Computed values

Compound  Symmetry  Case  Method  Remark  Result
monoclinic Ga2O3  -  nitrogen dopant on an oxygen site adjacent to a gallium vacancy defect, mean bond lengths 1.84 Å to the 4 O neighbours of the Ga site and 1.87 Å to the 3 Ga neighbours of the O site, net magnetization 1 μB at charge +1 and 2 μB at charge 0, metastable configuration of charge +1  DD-r2SCAN  it has rearranged away from the named sites; the same atoms are lower as another defect; one charge is never the lowest (negative U); one vibration describes it poorly; such values missed their lab check  Huang-Rhys parameter for charge state +1, from the relaxed geometry of charge state 0 27; ħΩ (charge +1, +1/0 configuration coordinate) 91 meV; ħΩ (charge 0, +1/0 configuration coordinate) 51 meV
Hf  P6_3/mmc  Fe solute  RPBE on r2SCAN geometries  the same calculation in r2SCAN missed its lab check  equilibrium activation enthalpy of interstitial diffusion, with its most stable site as the zero of energy 0.80 eV
H/Si(100)-(2×1) with one H at each end of every dimer  -  reaction Si-H* + SiH3(NiPr2) → Si-NiPr2* + SiH4 (ligand's swap with surface hydrogen), simulation cell of area 1.18 nm²  r2SCAN+rVV10  its k-points omit Γ, so the gap may be too wide  E_HOMO − E_vac of the slab before the reaction step -5.25 eV; pre-reaction slab LUMO (vs. vacuum) -3.56 eV; top of the slab's occupied states referenced to vacuum after the step once any gaseous product has left -4.68 eV
bare Ru(0001)  -  C atom (bonded to 4 C; C-C 1.52 to 1.55 Å) of intact adsorbed 2,2,6,6-tetramethyl-3,5-heptanedione (enol), coverage 0.63 per nm²  RPBE ΔSCF on r2SCAN+rVV10 geometries  its lab check passed, but had no case like this  C 1s core-level binding energy (CLBE, Fermi-level reference, aligned to one measured peak) 284.90 eV
single Co atom adsorbed on a pseudomorphic Cu bilayer on Rh(111)  -  -  PBEsol  the added element's arrangement is assumed  nearest-neighbor Cu distance at the saddle point of the minimum-barrier hop 2.28 Å; height above the topmost atom of the clean surface at the saddle point of the lowest-barrier hop 1.61 Å; Bader charge at the transition state of the lowest-barrier hop 0.11 e; absolute Hirshfeld spin moment of the adatom at the saddle point of the easiest hop 2.04 μ_B
gas-phase protolysis Co(tmeda)Cl2 + HN(CH3)2 → Co(N(CH3)2)(tmeda)Cl + HCl  -  tmeda: tetramethylethylenediamine  ωB97X-D3(BJ)  -  ΔS_rxn at 298 K and 1 bar -22.8 J/(mol K); reaction zero-point energy change ΔE_ZPE -15.9 kJ mol⁻¹
amorphous In-Ga-Zn oxide (In:Ga:Zn = 2:1:3)  -  O atom (bonded to 2 In, 1 Ga and 1 Zn; 3.64 Å from the defect) at interstitial H (charge +1; as a hydroxyl; nearest metals Zn at 2.6 Å, Ga at 2.8 Å, In at 2.8 Å, In at 2.8 Å and Ga at 2.9 Å)  LAK on r2SCAN geometries  such values missed their lab check; a learned potential made the glass; includes a lasting rearrangement of the glass  electric quadrupole coupling constant C_Q of the O-17 nucleus 3.93 MHz
gas-phase dissociative ionization e⁻ + W(CO)4(thf) → W(CO)3(thf)⁺ + CO + 2 e⁻  -  thf: tetrahydrofuran  ωB97M-V//ωB97X-D3(BJ)  not checked against measurements; far from the other functionals  0 K thermochemical limit for the reaction 8.36 eV
monolayer h-BN  -  reaction H2O → OH* + H* (dissociative adsorption), 1.35 nm² cell  r2SCAN+rVV10  charges from the smooth valence density  total Bader charge of the atoms that came from the gas, at the transition state -0.15 e; q_Bader of the atoms that came from the gas, with the products adsorbed -0.32 e
aqueous-phase Si–Si bond scission by water (aided by H3PO4) in the SiF3-SiH3 cluster model of Si  -  3 added explicit waters, c(etchant) = 1 mol/L, along the associative path  LC-ωPBE-D3(BJ)/SMD//B3LYP-D4  this method missed its lab check  G(reactant complex) − G(separated reactants) at 25 °C 18.8 kJ mol⁻¹; Gibbs energy change at 25 °C on going from the separated reactants to transition state 1 (Si-O formation accompanied by 2 H transfers) 38.1 kJ mol⁻¹; Gibbs free energy change for forming the intermediate adduct from the separated reactants at 25 °C 16.3 kJ mol⁻¹; ΔG‡ of TS2 for Si–Si scission with 2 H transfers at 25 °C, measured from the separated reactants 130.4 kJ mol⁻¹; G_rel of the product complex (25 °C, reference: infinitely separated reactants) -81.0 kJ mol⁻¹
amorphous Al2O3 film on amorphous InGaZnO4  -  added Cl atom (bonded to 1 Ga at 2.48 Å, 1 In at 2.60 Å and 1 Zn at 2.62 Å; 1.8 Å into the amorphous InGaZnO4 from the interface) at an O vacancy with added 2 Cl (charge 0; 0.9 Å into the amorphous InGaZnO4 from the interface) in a stack  r2SCAN ΔSCF on HSE06 geometries  atoms' shifts narrowly missed their lab check; one small model of the interface; includes a wider rearrangement of the stack  Cl 2p3/2 core level to amorphous InGaZnO4 VBM energy separation (calibrated to one measured peak) 196.82 eV
Sb at the coincidence interface of Cu(111) with Ti-terminated TiN(111)  -  substituting for Cu 1.1 Å from the interface plane, one solute atom per 0.66 nm², matched at 4:3 surface cells, rotated by 30°, TiN strained by -2.4% and -2.4%  r²SCAN  not checked against measurements; an idealized interface, with no sites tried inside the TiN  solute binding energy relative to a substitutional site in bulk Cu, negative if bound -0.52 eV
bare cubic TaN(100), distorted  -  surface Ta atom (bonded to H and 5 N; 0.7 Å below the adsorbate-free surface's top heavy atom; one of 2 alike) beside intact adsorbed SiH2(NEt2)2, coverage 0.65 per nm²  r2SCAN on r2SCAN+rVV10 geometries  the thin slab distorts; the surface is metastable, as it has a lower form  ground-state Bader charge of Ta 1.70 e; Bader charge on Ta in the core-hole state, including the charge of the hole 1.19 e; range of initial-state Ta 4f7/2 core-level shifts among like atoms (max − min) 0.07 eV
a-InGaO (In:Ga = 1:1)  -  Ga atom (bonded to 4 O; to 5 O without the defect; 2.26 Å from the defect) at an O vacancy with one H 2.4 Å away (charge -1; as H on metal; the missing O was bonded to 1 In and 2 Ga; the metals nearest to the vacant site are Ga at 1.3 Å, In at 1.9 Å, Ga at 2.2 Å, Ga at 3.6 Å and In at 3.6 Å)  LAK on r2SCAN geometries  such values missed their lab check; a learned potential made the glass; metals trap two of the electrons, and in HSE06 such forms are almost never as stable as charge +1; the sign means little, as η is near 1  ⁷¹Ga NMR quadrupolar coupling parameter C_Q -9.5 MHz
interstitial O near the interface of HfO2/SiO2 on Si(110)  -  0.4 Å into the Si from interface 1, the upper (110) face of Si against SiO2, bonded to 2 Si at charge 0, Fermi level at the VBM of Si, against O2 molecules  r²SCAN  one site in one model; not checked against measurements  formation energy of the 0 charge state -3.83 eV
gaseous SbH2(OiPr)  -  name: dihydrido(isopropoxo)antimony  binary-encounter-Bethe (BEB) theory on Hartree-Fock orbitals with an ωB97M-V threshold  not checked against measurements  kiz (Maxwellian, Te = 2 eV) 3.8e-16 m³/s; kiz (Maxwellian, Te = 5 eV) 2e-14 m³/s
free-standing HfO2 slab (parent phase: polar orthorhombic Pca21, orientation: (100), cation layers: 6)  -  Ps ∥ c, 1×2 supercell, clean faces, 1 Zr-for-Hf substitution(s) per 51 Å², located in the middle layers  r2SCAN+rVV10  not checked against measurements  layer-resolved mean bond-vector change on doping, cation layer 1 from either surface, face-averaged 0.01 Å; layer-resolved mean bond-vector change on doping, cation layer 2 from either surface, face-averaged 0.01 Å; layer-resolved mean bond-vector change on doping, cation layer 3 from either surface, face-averaged 0.01 Å
Mo2C  Pbcn  migration of the rhodium interstitial, lattice constants a < c < b  RPBE on r2SCAN geometries  not checked against measurements  migration energy along [001] 0.97 eV; migration barrier in all three dimensions 1.48 eV; formation energy of the highest transition state for Rh migration, referenced to bulk Rh 5.84 eV
P on Si's site near the interface of nitrided SiO2 on the polar faces of 4H-SiC  -  interface 1, nitrided SiO2 against the Si face ((0001)) of 4H-SiC, 3.3 Å into the 4H-SiC  HSE06  one site in one model; this method missed its lab check  +1/-1 trap level above the valence band edge of 4H-SiC 3.06 eV
amorphous multicomponent oxide with In, Ga and Zn cations in a mole ratio of 4:1:1  -  O atom (bonded to 3 In and 1 Zn; 2.95 Å from the defect) at an O vacancy holding one H (charge -1; as H on metal; the missing O was bonded to 1 In and 2 Ga; nearest metals Ga at 1.6 Å, In at 1.7 Å, Ga at 2.1 Å, In at 3.5 Å and In at 3.6 Å)  r²SCAN  such values missed their lab check; a learned potential made the glass; it may ionize in a larger cell; metals trap two of the electrons, and in HSE06 such forms are almost never as stable as charge +1  electric quadrupole coupling constant C_Q of the O-17 nucleus 2.70 MHz; η (EFG) 0.69
amorphous TeO2 network  -  reaction Te-O + HF → Te-F + H-O of one molecule with one Te-O bond, state: before adding the molecule, site: one bond picked for low ETS, r = 2.22 Å, attacked Te coordination: 4 O, leaving O coordination: 2 Te at 132° to the bond  r2SCAN+rVV10  a learned potential made the glass  net atomic charge on the attacked Te (Bader) 2.29 e; Bader charge on the leaving O atom -1.19 e
a-GaZnO (Ga:Zn = 1:1)  -  Zn atom (bonded to 3 O; to 4 O without the defect; 2.93 Å from the defect) at an O vacancy (charge +2; the missing O was bonded to 1 Ga and 2 Zn; nearest metals Ga at 2.3 Å, Zn at 2.4 Å, Zn at 2.9 Å, Ga at 2.9 Å and Ga at 3.1 Å)  LAK on r2SCAN geometries  such values missed their lab check; a learned potential made the glass  ⁶⁷Zn quadrupole coupling C_Q (eQV_zz/h) 49.9 MHz
Y-doped polar orthorhombic HfO2 (Pca2₁) with Y on 6.25% of cation sites and charge-compensating vacancies on 1.56% of O sites  -  film orientation (111), biaxial strain -3%, one Hf30Y2O63 SQS, switching path: uniform, via Pbcm, oxygen through the cation planes  r2SCAN+rVV10  -  volume per cation at the transition state 31.82 Å³; calculated band-gap energy (at the transition state) 3.63 eV
clean Nb(110)  -  ordered monolayer of the thiol C6H6S (R-SH → RS* + ½ H2, R = phenyl), areal density 3.72 nm⁻², 2-molecule supercell  optB88-vdW on rev-vdW-DF2 geometries  this kind of calculation missed its lab check; such changes were mostly too negative; noisy by about 0.05 eV; a ring has leant over, and binds through its carbons  coating-induced work function change -1.56 eV
Pt2Si  I4/mmm  free-standing 0.33 nm thick (101) film, 3 atomic layers, both faces Pt-terminated and cut 0.82 Å above the next Si layer, 300 K, current along [1-1-1]  PBEsol on rescaled r2SCAN geometries  not checked against measurements  conductance per unit width in the ballistic limit 3.63 G₀/nm; G_ballistic/A 0.859 ×10¹⁵ S/m²; bulk-normalized ballistic conductance per area 1.06; CRTA conductivity divided by the bulk value at identical τ 0.740
TiSi2  Cmcm  vacancy-mediated migration of indium, on the Si site, paired with a V_Si, axes a < c < b  optB86b-vdW on r2SCAN geometries  not checked against measurements  Eb(solute–vacancy), with Eb > 0 for attraction 0.21 eV
amorphous multicomponent oxide with In, Ga and Zn cations in a mole ratio of 3:2:1  -  Zn atom (bonded to 4 O; 3.16 Å from the defect) at an O vacancy holding two H (charge 0; as two H on metals; the missing O was bonded to 2 In and 1 Ga; nearest metals Ga at 2.0 Å, In at 2.0 Å, In at 2.2 Å, Ga at 3.2 Å and Ga at 3.4 Å)  r²SCAN  such values missed their lab check; a learned potential made the glass  ⁶⁷Zn quadrupole coupling C_Q (eQV_zz/h) 23.5 MHz; η (EFG) 0.01
bixbyite In2O3  Ia-3  C on O's site next to interstitial H, net spin 1 μB at charge 0 and 0 μB at charge -1  r²SCAN  one charge is never the lowest (negative U); the host also self-traps holes; such energies were too low in their lab check  vertical emission energy for radiative hole capture at charge state -1 0.91 eV
clean Ir(111)  -  ordered monolayer of the carboxylic acid C11H5F17O2 (R-COOH → RCOO* + ½ H2, R = 1H,1H,2H,2H-perfluorodecyl), areal density 2.62 nm⁻², 1-molecule supercell  r2SCAN+rVV10 on rev-vdW-DF2 geometries  this kind of calculation missed its lab check; such changes were mostly too negative  coating-induced work function change -1.01 eV
(10-10)-oriented AlN whose outermost Al atoms each carry one NH2 and whose outermost N atoms each carry one H  -  C atom (in C5H7O2, which has no bond to the surface; bonded to H and 2 C) of reacted acetylacetone (enol) (split into C5H7O2 (with no bond to the surface) and H (on N)), adsorbate coverage of 1.08 per nm²  PBEsol ΔSCF on r2SCAN+rVV10 geometries  not checked against measurements; other products may be lower  C 1s BE shift (ref. C bound to H and 2 C in Hacac vapor) -2.14 eV
hexagonal GaN  -  potassium dopant on a gallium site, charge +1, spin 3/2, about Cs symmetry, nucleus: N with 3 Ga at 1.94 to 1.96 Å and 1 K at 2.36 Å, with the most spin, mean of 3 alike  PBEsol on HSE06 geometries  a state with opposed spins is lower; the ground state is unsure  a_iso(¹⁴N) 6.21 MHz; axial part b of the ¹⁴N hyperfine interaction (A∥ = a_iso + 2b) 9.63 MHz; ¹⁴N nuclear quadrupole coupling constant 2.12 MHz; Voronoi spin population of the atom 0.616 electrons
β-Si3N4(0001) with 6.0 F and 6.0 NH per nm²  -  surface F atom (bonded to Si, and to Al of the adsorbate; level with the adsorbate-free surface's top heavy atom) beside intact adsorbed AlEt3, adsorbate coverage of 0.67 per nm²  r2SCAN+rVV10  at best metastable, as a reacted form is lower  bond length d(F-Si) 1.63 Å; surface–adsorbate F–Al bond length 2.12 Å